{"compound": "h-BN", "system": "oxygen-hydrogen pair (O_N–H_i), Cs-symmetric defect with net charge 0, using measured cell parameters", "method": "DFT (PBEsol)", "H–B bond length at the defect [Å]": 1.209, "average distance between the defect O atom and 2 neighboring B atoms [Å]": 1.442}